compound	symmetry	functional	remark	top optical phonon [cm⁻¹]
InSbSe3	Pnma	r²SCAN+rVV10	without LO-TO splitting	223